GGA-PBEsol gives CoPt3 (P4/mmm, no. 123) (remark: doubtful) a magnetocrystalline anisotropy energy (positive for an easy axis) of 0.480 meV atom⁻¹ and a magneto-crystalline anisotropy energy (MAE) per volume (positive values favour an easy axis) of 5.499 MJ/m³. When CoPt3 (phase not stated) is measured, the magnetic anisotropy constant is 0.38 MJ/m³ (uniaxial perpendicular Ku, polycrystalline MBE film grown on silica at 300 C). LDA gives VMnCoPd (Pmmm) (remark: doubtful) a magnetocrystalline anisotropy energy (positive for an easy axis) of -0.025 meV atom⁻¹, a magneto-crystalline anisotropy energy (MAE) per volume (positive values favour an easy axis) of -0.350 MJ/m³, an orbital magnetic moment μL of the most magnetic species of 0.020 μB, a Poisson's ratio (Hill) of 0.259, an isotropic aggregate VP of 6.644 km s⁻¹ and a polycrystalline shear wave velocity of 3.790 km s⁻¹.